CuAu-type BiNa, (110) surface plane, 14.4 Å thick film by PET-MAD-S 1.6 (machine-learned potential) → surface energy per unit area 0.3 J/m2
SnCuAg<sub>2</sub> [Pmn2<sub>1</sub>], (100) surface plane, 4.7 Å thick film by GGA-PBEsol (remark: doubtful: it includes the strain energy of another functional's geometry) → surface energy per unit area 0.8 J/m2
magnesium phosphide [P-3m1], (11-20) surface plane, 10.3 Å thick film by GGA-PBEsol → surface energy per unit area 1.0 J/m2
omega-phase titanium, (11-20) surface plane, 9.0 Å thick film by PW91 → surface energy per unit area 2.1 J/m2 [expt.: Ti (P63/mmc): mean surface energy = 1.7 J/m²]